Relaxed structures from a DFT study of Os on Ru's site at the basal ⟨a⟩ edge dislocation in Ru (P63/mmc)

They can include metastable forms and reference structures, such as a clean host or a free molecule. Learned potentials proposed many of the starting structures, and made any amorphous part.

The defect in the dipole's cell (OsRu743), relaxed in PBEsol with the first 500 atoms held:
744
Lattice="41.8698 0 0 0.0729 25.5336 2.3305 0 0 9.3219" pbc="T T T"
Ru 9.901 5.577 0.554
Ru 15.733 1.311 0.733
Ru 7.262 1.406 0.698
Ru 10.095 1.443 0.69
Ru 12.938 1.419 0.696
Ru 16.022 5.474 0.738
Ru 13.245 5.621 0.669
Ru 26.88 0.746 0.822
Ru 29.653 0.678 0.839
Ru 24.102 0.865 0.804
Ru 21.319 1.009 0.784
Ru 18.534 1.159 0.763
Ru 26.981 4.971 0.786
Ru 24.264 5.072 0.781
Ru 21.541 5.201 0.775
Ru 18.815 5.339 0.767
Ru 8.628 3.496 1.405
Ru 11.547 3.532 1.365
Ru 31.076 15.544 1.428
Ru 28.512 15.559 1.446
Ru 20.036 3.173 1.536
Ru 17.249 3.324 1.504
Ru 14.428 3.473 1.461
Ru 25.691 7.139 1.548
Ru 28.376 7.061 1.546
Ru 28.44 11.312 1.517
Ru 25.809 11.398 1.529
Ru 23.187 11.537 1.545
Ru 25.926 15.669 1.498
Ru 23.345 15.846 1.531
Ru 28.304 2.821 1.577
Ru 25.554 2.906 1.566
Ru 22.799 3.031 1.552
Ru 23.013 7.254 1.551
Ru 20.35 7.39 1.56
Ru 17.712 7.539 1.58
Ru 15.136 7.723 1.636
Ru 20.576 11.691 1.563
Ru 17.971 11.848 1.583
Ru 15.368 11.998 1.605
Ru 7.533 12.089 1.621
Ru 10.146 12.115 1.636
Ru 12.755 12.094 1.623
Ru 20.738 16.004 1.55
Ru 18.112 16.15 1.561
Ru 4.835 16.262 1.568
Ru 7.493 16.35 1.574
Ru 15.468 16.273 1.569
Ru 10.153 16.38 1.577
Ru 12.812 16.356 1.575
Ru 12.62 7.874 1.74
Ru 10.159 7.818 1.769
Ru 11.422 5.6 2.842
Ru 8.68 5.588 2.918
Ru 28.592 17.646 2.932
Ru 31.086 17.719 2.886
Ru 33.555 17.657 2.933
Ru 8.665 1.425 3.028
Ru 11.523 1.447 3.008
Ru 14.332 1.374 3.049
Ru 28.467 13.443 3.032
Ru 26.085 17.808 3.018
Ru 36.075 17.835 3.034
Ru 25.491 0.802 3.143
Ru 22.711 0.936 3.125
Ru 19.927 1.083 3.104
Ru 17.135 1.235 3.081
Ru 28.34 4.937 3.118
Ru 25.622 5.018 3.114
Ru 22.904 5.135 3.109
Ru 20.179 5.269 3.102
Ru 17.424 5.408 3.087
Ru 14.637 5.551 3.055
Ru 28.409 9.181 3.082
Ru 25.753 9.265 3.088
Ru 23.11 9.389 3.096
Ru 20.483 9.535 3.108
Ru 17.877 9.694 3.126
Ru 25.853 13.541 3.052
Ru 23.251 13.691 3.074
Ru 20.646 13.848 3.094
Ru 18.035 14.002 3.112
Ru 15.413 14.139 3.127
Ru 7.516 14.218 3.138
Ru 12.781 14.225 3.141
Ru 10.149 14.255 3.145
Ru 23.505 17.998 3.076
Ru 38.666 18.003 3.083
Ru 20.871 18.149 3.099
Ru 41.309 18.143 3.099
Ru 2.106 18.274 3.105
Ru 18.208 18.285 3.106
Ru 4.784 18.389 3.108
Ru 15.529 18.399 3.109
Ru 7.47 18.469 3.11
Ru 10.157 18.503 3.111
Ru 12.845 18.476 3.11
Ru 23.964 22.217 3.147
Ru 21.185 22.365 3.122
Ru 1.918 22.499 3.104
Ru 18.419 22.509 3.104
Ru 4.67 22.621 3.091
Ru 15.664 22.633 3.09
Ru 7.418 22.709 3.08
Ru 10.166 22.745 3.076
Ru 12.916 22.717 3.08
Ru 28.269 0.706 3.165
Ru 15.295 9.866 3.158
Ru 7.577 9.971 3.202
Ru 10.145 9.992 3.228
Ru 12.716 9.982 3.209
Ru 26.804 22.048 3.212
Ru 35.439 22.073 3.187
Ru 29.651 22.044 3.258
Ru 32.563 22.01 3.283
Ru 10.095 3.496 3.707
Ru 12.965 3.523 3.729
Ru 15.847 3.402 3.819
Ru 7.219 3.535 3.766
Ru 29.798 15.538 3.765
Ru 32.359 15.541 3.765
Ru 27.219 15.601 3.803
Ru 24.638 15.758 3.849
Ru 6.004 24.78 3.836
Ru 14.339 24.794 3.835
Ru 8.776 24.852 3.818
Ru 11.563 24.857 3.816
Ru 26.929 2.857 3.902
Ru 24.178 2.965 3.89
Ru 21.42 3.101 3.875
Ru 18.645 3.248 3.851
Ru 27.032 7.095 3.877
Ru 24.351 7.192 3.88
Ru 21.679 7.32 3.885
Ru 19.028 7.463 3.896
Ru 16.419 7.627 3.931
Ru 27.124 11.348 3.852
Ru 24.496 11.463 3.868
Ru 21.881 11.614 3.884
Ru 19.273 11.769 3.903
Ru 16.671 11.926 3.925
Ru 14.065 12.057 3.946
Ru 22.046 15.927 3.871
Ru 19.427 16.079 3.886
Ru 3.511 16.205 3.895
Ru 16.792 16.215 3.895
Ru 6.163 16.311 3.901
Ru 14.141 16.321 3.902
Ru 8.823 16.374 3.906
Ru 11.482 16.376 3.906
Ru 25.163 20.055 3.914
Ru 37.018 20.067 3.911
Ru 22.414 20.2 3.89
Ru 39.795 20.197 3.889
Ru 0.649 20.329 3.881
Ru 19.677 20.339 3.882
Ru 3.369 20.455 3.876
Ru 16.955 20.466 3.876
Ru 6.086 20.557 3.871
Ru 8.803 20.618 3.868
Ru 11.521 20.618 3.868
Ru 14.239 20.567 3.871
Ru 25.485 24.225 3.919
Ru 22.684 24.381 3.895
Ru 19.899 24.53 3.872
Ru 17.116 24.674 3.852
Ru 13.884 7.835 4.021
Ru 8.841 12.116 3.961
Ru 11.449 12.112 3.962
Ru 34.244 19.921 3.964
Ru 28.156 19.956 4.011
Ru 28.278 24.123 3.964
Ru 31.118 24.094 3.968
Ru 8.9 7.882 4.086
Ru 11.399 7.853 4.086
Ru 30.942 19.965 4.109
Ru 10.269 5.571 5.209
Ru 29.826 17.681 5.232
Ru 32.326 17.655 5.23
Ru 13.051 5.58 5.301
Ru 27.34 17.704 5.299
Ru 34.816 17.721 5.333
Ru 21.319 1.009 5.445
Ru 18.533 1.158 5.423
Ru 15.732 1.314 5.398
Ru 7.263 1.408 5.362
Ru 10.099 1.441 5.35
Ru 12.938 1.415 5.354
Ru 26.981 4.971 5.446
Ru 24.264 5.072 5.442
Ru 21.542 5.2 5.436
Ru 18.805 5.34 5.428
Ru 16.055 5.485 5.403
Ru 27.08 9.217 5.416
Ru 24.429 9.324 5.422
Ru 21.794 9.461 5.431
Ru 19.177 9.613 5.447
Ru 29.773 13.424 5.356
Ru 27.157 13.481 5.372
Ru 24.552 13.614 5.393
Ru 21.949 13.77 5.415
Ru 19.341 13.926 5.434
Ru 24.804 17.913 5.388
Ru 37.364 17.922 5.394
Ru 22.193 18.076 5.422
Ru 39.986 18.074 5.423
Ru 0.77 18.21 5.434
Ru 19.542 18.219 5.433
Ru 3.444 18.335 5.437
Ru 16.87 18.346 5.438
Ru 6.126 18.435 5.439
Ru 14.188 18.442 5.44
Ru 8.813 18.493 5.441
Ru 11.502 18.498 5.441
Ru 0.54 22.431 5.442
Ru 19.799 22.439 5.442
Ru 3.295 22.563 5.428
Ru 17.041 22.574 5.428
Ru 6.044 22.671 5.416
Ru 8.793 22.734 5.408
Ru 11.54 22.739 5.406
Ru 14.29 22.681 5.415
Ru 26.879 0.745 5.482
Ru 29.655 0.68 5.501
Ru 24.102 0.865 5.465
Ru 16.585 9.782 5.469
Ru 14.003 9.938 5.516
Ru 16.725 14.076 5.45
Ru 6.198 14.183 5.463
Ru 8.833 14.246 5.474
Ru 14.098 14.19 5.466
Ru 11.465 14.251 5.474
Ru 25.371 22.137 5.498
Ru 36.843 22.145 5.501
Ru 22.573 22.291 5.466
Ru 8.864 9.995 5.552
Ru 11.425 9.997 5.553
Ru 28.251 22.013 5.587
Ru 31.119 22.04 5.611
Ru 33.997 21.997 5.553
Ru 8.654 3.524 6.037
Ru 11.563 3.492 6.06
Ru 14.411 3.491 6.104
Ru 31.078 15.544 6.089
Ru 28.507 15.555 6.109
Ru 10.173 24.868 6.145
Ru 28.303 2.821 6.237
Ru 25.555 2.905 6.227
Ru 22.8 3.03 6.213
Ru 20.034 3.174 6.195
Ru 17.253 3.323 6.17
Ru 25.691 7.139 6.209
Ru 28.375 7.061 6.207
Ru 23.013 7.254 6.212
Ru 20.35 7.39 6.219
Ru 17.717 7.541 6.242
Ru 28.44 11.312 6.177
Ru 25.809 11.4 6.19
Ru 23.187 11.538 6.206
Ru 20.576 11.691 6.224
Ru 17.971 11.849 6.244
Ru 25.928 15.674 6.16
Ru 23.345 15.846 6.192
Ru 20.739 16.005 6.21
Ru 18.112 16.15 6.222
Ru 4.835 16.262 6.229
Ru 7.493 16.349 6.235
Ru 15.468 16.273 6.23
Ru 10.152 16.38 6.238
Ru 12.812 16.356 6.235
Ru 23.795 20.131 6.23
Ru 38.414 20.13 6.224
Ru 21.04 20.27 6.215
Ru 41.158 20.264 6.215
Ru 2.01 20.394 6.209
Ru 18.316 20.404 6.209
Ru 4.727 20.509 6.204
Ru 15.597 20.52 6.204
Ru 7.445 20.594 6.2
Ru 10.162 20.626 6.198
Ru 12.879 20.6 6.2
Ru 24.083 24.305 6.236
Ru 21.291 24.456 6.213
Ru 18.507 24.604 6.193
Ru 4.617 24.726 6.174
Ru 15.727 24.736 6.174
Ru 7.388 24.823 6.159
Ru 12.949 24.831 6.153
Ru 15.139 7.734 6.302
Ru 15.369 11.998 6.266
Ru 7.533 12.088 6.28
Ru 10.145 12.115 6.297
Ru 12.755 12.094 6.286
Ru 26.579 19.988 6.261
Ru 35.618 19.996 6.271
Ru 29.694 24.09 6.309
Ru 32.552 24.109 6.29
Ru 26.886 24.164 6.268
Ru 10.139 7.82 6.431
Ru 12.633 7.89 6.387
Ru 32.526 19.946 6.404
Ru 29.79 19.934 6.478
Ru 8.727 5.606 7.514
Ru 31.066 17.72 7.548
Ru 11.46 5.591 7.553
Ru 33.562 17.645 7.607
Ru 28.604 17.662 7.579
Ru 17.135 1.237 7.741
Ru 8.673 1.441 7.674
Ru 11.529 1.432 7.689
Ru 14.325 1.382 7.705
Ru 14.614 5.551 7.693
Ru 28.409 9.181 7.743
Ru 25.753 9.266 7.749
Ru 28.466 13.443 7.695
Ru 25.854 13.541 7.713
Ru 23.251 13.691 7.735
Ru 26.087 17.817 7.684
Ru 36.074 17.832 7.694
Ru 23.509 18.001 7.739
Ru 38.669 18.001 7.742
Ru 7.418 22.709 7.742
Ru 10.167 22.744 7.737
Ru 12.915 22.716 7.74
Ru 28.265 0.705 7.822
Ru 25.493 0.8 7.807
Ru 22.712 0.935 7.785
Ru 19.926 1.083 7.765
Ru 28.34 4.937 7.779
Ru 25.622 5.018 7.775
Ru 22.904 5.135 7.77
Ru 20.178 5.269 7.763
Ru 17.427 5.41 7.752
Ru 23.109 9.389 7.757
Ru 20.483 9.535 7.768
Ru 17.878 9.694 7.788
Ru 15.296 9.871 7.82
Ru 20.646 13.849 7.755
Ru 18.035 14.002 7.772
Ru 15.413 14.14 7.789
Ru 7.516 14.219 7.8
Ru 12.781 14.225 7.801
Ru 10.149 14.255 7.806
Ru 20.871 18.149 7.758
Ru 41.309 18.143 7.761
Ru 2.105 18.275 7.767
Ru 18.207 18.285 7.767
Ru 4.785 18.389 7.769
Ru 15.53 18.399 7.77
Ru 7.469 18.47 7.771
Ru 10.158 18.503 7.772
Ru 12.845 18.476 7.771
Ru 23.968 22.215 7.813
Ru 21.182 22.366 7.782
Ru 1.919 22.499 7.765
Ru 18.419 22.508 7.765
Ru 4.671 22.622 7.751
Ru 15.664 22.633 7.752
Ru 7.572 9.978 7.861
Ru 10.147 9.992 7.889
Ru 12.711 9.979 7.872
Ru 32.588 22.04 7.914
Ru 26.789 22.065 7.855
Ru 35.429 22.061 7.863
Ru 29.669 22.006 7.952
Ru 7.233 3.523 8.403
Ru 10.09 3.501 8.373
Ru 12.978 3.547 8.415
Ru 29.799 15.545 8.422
Ru 32.359 15.534 8.429
Ru 21.419 3.101 8.536
Ru 18.647 3.249 8.515
Ru 15.836 3.402 8.469
Ru 27.032 7.094 8.539
Ru 24.351 7.193 8.541
Ru 21.679 7.32 8.545
Ru 27.124 11.346 8.514
Ru 24.496 11.464 8.529
Ru 21.881 11.613 8.545
Ru 27.218 15.601 8.463
Ru 24.641 15.761 8.508
Ru 22.045 15.927 8.533
Ru 19.428 16.078 8.547
Ru 39.789 20.197 8.549
Ru 0.649 20.33 8.542
Ru 19.678 20.338 8.543
Ru 3.37 20.455 8.537
Ru 16.956 20.466 8.537
Ru 6.086 20.557 8.532
Ru 8.803 20.615 8.529
Ru 11.521 20.622 8.529
Ru 14.238 20.566 8.532
Ru 19.899 24.531 8.533
Ru 17.116 24.675 8.513
Ru 6.003 24.781 8.498
Ru 8.778 24.85 8.479
Ru 14.338 24.793 8.495
Ru 11.565 24.858 8.479
Ru 26.929 2.857 8.563
Ru 24.178 2.964 8.551
Ru 19.03 7.463 8.559
Ru 16.42 7.631 8.595
Ru 19.273 11.769 8.564
Ru 16.671 11.928 8.587
Ru 8.841 12.112 8.62
Ru 11.449 12.118 8.625
Ru 14.064 12.053 8.607
Ru 3.511 16.204 8.556
Ru 16.792 16.216 8.557
Ru 6.163 16.312 8.562
Ru 14.141 16.32 8.564
Ru 8.823 16.373 8.567
Ru 11.483 16.377 8.567
Ru 27.972 19.916 8.646
Ru 34.109 19.956 8.64
Ru 25.195 20.064 8.578
Ru 37.046 20.061 8.569
Ru 22.405 20.2 8.551
Ru 28.279 24.119 8.621
Ru 31.122 24.092 8.628
Ru 25.484 24.228 8.584
Ru 22.684 24.38 8.554
Ru 13.888 7.837 8.66
Ru 8.905 7.877 8.739
Ru 11.405 7.865 8.753
Ru 31.312 19.96 8.766
Ru 29.821 17.669 9.887
Ru 32.321 17.66 9.899
Ru 29.773 13.418 10.015
Ru 27.158 13.485 10.033
Ru 27.336 17.702 9.981
Ru 34.813 17.72 9.978
Ru 24.803 17.91 10.046
Ru 27.08 9.218 10.076
Ru 24.429 9.323 10.083
Ru 21.794 9.461 10.093
Ru 19.177 9.613 10.107
Ru 16.581 9.779 10.133
Ru 24.551 13.611 10.053
Ru 21.949 13.771 10.076
Ru 19.341 13.926 10.095
Ru 16.725 14.075 10.112
Ru 6.198 14.181 10.124
Ru 8.833 14.248 10.134
Ru 11.465 14.249 10.136
Ru 14.098 14.192 10.126
Ru 37.364 17.924 10.055
Ru 22.192 18.076 10.081
Ru 39.985 18.074 10.086
Ru 0.77 18.21 10.094
Ru 19.542 18.219 10.095
Ru 3.444 18.335 10.098
Ru 16.87 18.346 10.099
Ru 6.126 18.434 10.101
Ru 14.188 18.444 10.101
Ru 8.813 18.495 10.102
Ru 11.502 18.497 10.102
Ru 22.571 22.291 10.124
Ru 0.54 22.431 10.102
Ru 19.8 22.439 10.104
Ru 3.295 22.563 10.089
Ru 17.041 22.575 10.089
Ru 6.044 22.671 10.077
Ru 8.793 22.735 10.068
Ru 11.541 22.739 10.069
Ru 14.289 22.68 10.076
Ru 14.004 9.938 10.177
Ru 8.863 10.001 10.21
Ru 11.424 9.991 10.218
Ru 28.238 21.991 10.223
Ru 33.982 22.011 10.238
Ru 25.381 22.137 10.17
Ru 36.852 22.145 10.153
Ru 31.124 22.035 10.268
Ru 4.617 24.724 10.837
Ru 15.725 24.739 10.833
Ru 7.392 24.823 10.816
Ru 12.953 24.833 10.817
Ru 10.167 24.869 10.807
Ru 26.602 19.988 10.945
Ru 35.639 19.993 10.914
Ru 23.791 20.129 10.887
Ru 38.411 20.131 10.888
Ru 21.041 20.27 10.877
Ru 41.159 20.264 10.876
Ru 2.01 20.394 10.87
Ru 18.316 20.404 10.87
Ru 4.728 20.509 10.865
Ru 15.597 20.52 10.865
Ru 7.445 20.593 10.861
Ru 10.162 20.626 10.859
Ru 12.88 20.6 10.861
Ru 26.892 24.157 10.934
Ru 24.082 24.303 10.898
Ru 21.292 24.456 10.874
Ru 18.506 24.604 10.854
Ru 29.687 24.105 10.951
Ru 32.544 24.093 10.967
Ru 29.75 19.946 11.086
Ru 32.478 19.928 11.131
Ru 4.472 1.298 0.74
Ru 4.174 5.47 0.748
Ru 7.104 5.578 0.68
Ru 32.44 0.684 0.839
Ru 35.215 0.751 0.819
Ru 37.989 0.867 0.802
Ru 40.769 1.006 0.783
Ru 1.677 1.149 0.763
Ru 29.698 4.915 0.788
Ru 32.415 4.919 0.788
Ru 35.132 4.976 0.783
Ru 37.849 5.076 0.778
Ru 40.571 5.2 0.773
Ru 1.432 5.334 0.767
Ru 0.192 3.169 1.536
Ru 2.964 3.31 1.514
Ru 5.789 3.47 1.456
Ru 31.062 7.032 1.545
Ru 33.75 7.064 1.546
Ru 36.433 7.143 1.546
Ru 39.115 7.256 1.548
Ru 31.072 11.28 1.511
Ru 33.706 11.315 1.517
Ru 36.338 11.405 1.53
Ru 38.963 11.541 1.544
Ru 33.651 15.555 1.456
Ru 36.231 15.685 1.505
Ru 38.817 15.849 1.534
Ru 41.43 15.999 1.55
Ru 31.051 2.791 1.58
Ru 33.801 2.825 1.575
Ru 36.547 2.91 1.565
Ru 39.3 3.031 1.55
Ru 41.784 7.387 1.554
Ru 2.555 7.529 1.574
Ru 5.151 7.697 1.621
Ru 41.578 11.687 1.56
Ru 2.317 11.836 1.58
Ru 4.921 11.983 1.602
Ru 2.19 16.139 1.561
Ru 7.663 7.888 1.708
Ru 5.6 5.536 3.047
Ru 31.077 13.42 3.021
Ru 33.689 13.445 3.037
Ru 36.6 0.805 3.143
Ru 39.378 0.935 3.122
Ru 0.288 1.077 3.104
Ru 3.072 1.223 3.083
Ru 5.876 1.365 3.05
Ru 31.057 4.91 3.119
Ru 33.775 4.94 3.117
Ru 36.492 5.022 3.112
Ru 39.209 5.135 3.104
Ru 0.062 5.266 3.101
Ru 2.805 5.401 3.093
Ru 31.068 9.156 3.079
Ru 33.728 9.185 3.082
Ru 36.386 9.27 3.087
Ru 39.032 9.394 3.091
Ru 41.663 9.531 3.104
Ru 2.405 9.681 3.122
Ru 36.302 13.548 3.053
Ru 38.906 13.694 3.076
Ru 41.515 13.844 3.094
Ru 2.259 13.99 3.11
Ru 4.883 14.128 3.126
Ru 38.25 22.218 3.148
Ru 41.029 22.361 3.119
Ru 31.045 0.667 3.172
Ru 33.83 0.71 3.159
Ru 4.992 9.848 3.151
Ru 4.375 3.386 3.817
Ru 29.757 11.286 3.843
Ru 32.388 11.289 3.843
Ru 34.942 15.607 3.811
Ru 29.678 2.797 3.911
Ru 32.426 2.8 3.909
Ru 35.174 2.861 3.901
Ru 37.924 2.967 3.887
Ru 40.678 3.098 3.873
Ru 1.575 3.24 3.857
Ru 29.718 7.038 3.876
Ru 32.406 7.041 3.876
Ru 35.094 7.098 3.876
Ru 37.778 7.197 3.876
Ru 40.449 7.32 3.879
Ru 1.236 7.456 3.892
Ru 3.86 7.609 3.921
Ru 35.023 11.35 3.853
Ru 37.653 11.471 3.866
Ru 40.271 11.613 3.882
Ru 1.013 11.761 3.9
Ru 3.618 11.913 3.922
Ru 6.225 12.043 3.942
Ru 37.52 15.77 3.851
Ru 40.12 15.925 3.873
Ru 0.873 16.07 3.886
Ru 36.746 24.235 3.92
Ru 39.541 24.38 3.892
Ru 0.451 24.523 3.873
Ru 3.229 24.662 3.855
Ru 6.409 7.809 3.983
Ru 33.954 24.124 3.956
Ru 40.768 1.007 5.444
Ru 1.678 1.149 5.425
Ru 4.472 1.295 5.398
Ru 29.699 4.918 5.449
Ru 32.415 4.916 5.448
Ru 35.132 4.976 5.445
Ru 37.848 5.077 5.438
Ru 40.572 5.202 5.433
Ru 1.425 5.333 5.428
Ru 4.202 5.465 5.407
Ru 6.975 5.611 5.356
Ru 29.738 9.161 5.411
Ru 32.397 9.161 5.41
Ru 35.057 9.222 5.414
Ru 37.708 9.325 5.419
Ru 40.351 9.458 5.428
Ru 1.103 9.603 5.443
Ru 32.38 13.418 5.356
Ru 34.997 13.49 5.375
Ru 37.604 13.617 5.394
Ru 40.21 13.769 5.416
Ru 0.951 13.917 5.433
Ru 3.57 14.061 5.449
Ru 32.442 0.682 5.499
Ru 35.214 0.752 5.481
Ru 37.99 0.868 5.462
Ru 3.704 9.76 5.465
Ru 6.281 9.925 5.505
Ru 39.644 22.29 5.46
Ru 5.779 3.459 6.131
Ru 33.645 15.562 6.114
Ru 31.052 2.791 6.241
Ru 33.799 2.825 6.237
Ru 36.547 2.909 6.226
Ru 39.3 3.032 6.212
Ru 0.191 3.167 6.198
Ru 2.969 3.312 6.17
Ru 31.063 7.032 6.206
Ru 33.747 7.064 6.206
Ru 36.434 7.144 6.209
Os 39.115 7.255 6.209
Ru 41.784 7.387 6.219
Ru 2.56 7.526 6.232
Ru 31.072 11.28 6.172
Ru 33.705 11.316 6.178
Ru 36.338 11.405 6.191
Ru 38.963 11.54 6.205
Ru 41.578 11.687 6.222
Ru 2.317 11.836 6.24
Ru 36.231 15.681 6.166
Ru 38.818 15.85 6.194
Ru 41.43 15.998 6.211
Ru 2.19 16.139 6.222
Ru 38.146 24.308 6.234
Ru 40.931 24.452 6.213
Ru 1.841 24.594 6.194
Ru 5.149 7.695 6.281
Ru 4.92 11.983 6.263
Ru 35.341 24.166 6.268
Ru 7.67 7.877 6.381
Ru 3.074 1.222 7.744
Ru 5.872 1.363 7.714
Ru 5.581 5.538 7.726
Ru 31.067 9.156 7.74
Ru 33.728 9.184 7.742
Ru 36.384 9.273 7.748
Ru 31.076 13.42 7.682
Ru 33.688 13.445 7.696
Ru 36.302 13.549 7.714
Ru 38.906 13.693 7.736
Ru 31.051 0.667 7.832
Ru 33.825 0.71 7.823
Ru 36.601 0.806 7.802
Ru 39.378 0.936 7.784
Ru 0.287 1.077 7.765
Ru 31.057 4.91 7.78
Ru 33.774 4.94 7.777
Ru 36.489 5.02 7.773
Ru 39.209 5.137 7.77
Ru 0.064 5.264 7.763
Ru 2.808 5.4 7.751
Ru 39.032 9.389 7.757
Ru 41.665 9.533 7.767
Ru 2.406 9.68 7.782
Ru 4.992 9.846 7.812
Ru 41.515 13.844 7.755
Ru 2.259 13.99 7.772
Ru 4.883 14.127 7.786
Ru 38.254 22.22 7.804
Ru 41.028 22.361 7.781
Ru 37.922 2.966 8.549
Ru 40.68 3.098 8.536
Ru 1.578 3.239 8.516
Ru 4.367 3.386 8.487
Ru 29.718 7.039 8.537
Ru 32.406 7.04 8.537
Ru 35.094 7.099 8.537
Ru 37.773 7.196 8.537
Ru 40.453 7.32 8.542
Ru 29.756 11.287 8.503
Ru 32.388 11.287 8.504
Ru 35.023 11.352 8.514
Ru 37.652 11.47 8.528
Ru 40.272 11.614 8.544
Ru 34.939 15.609 8.472
Ru 37.522 15.767 8.513
Ru 40.12 15.925 8.534
Ru 0.873 16.07 8.547
Ru 0.45 24.523 8.534
Ru 3.229 24.663 8.515
Ru 29.678 2.797 8.57
Ru 32.425 2.799 8.571
Ru 35.174 2.861 8.562
Ru 1.237 7.456 8.552
Ru 3.86 7.606 8.582
Ru 1.013 11.761 8.561
Ru 3.618 11.912 8.582
Ru 6.224 12.047 8.604
Ru 33.955 24.127 8.621
Ru 36.746 24.233 8.578
Ru 39.541 24.381 8.554
Ru 6.412 7.811 8.659
Ru 32.38 13.423 10.019
Ru 34.998 13.486 10.035
Ru 29.738 9.159 10.072
Ru 32.398 9.162 10.072
Ru 35.057 9.221 10.075
Ru 37.71 9.327 10.081
Ru 40.35 9.46 10.09
Ru 1.103 9.604 10.104
Ru 3.702 9.762 10.125
Ru 37.604 13.619 10.056
Ru 40.21 13.769 10.077
Ru 0.951 13.917 10.094
Ru 3.57 14.062 10.11
Ru 39.642 22.29 10.124
Ru 6.283 9.923 10.167
Ru 35.345 24.169 10.926
Ru 38.145 24.308 10.895
Ru 40.932 24.452 10.874
Ru 1.84 24.593 10.855
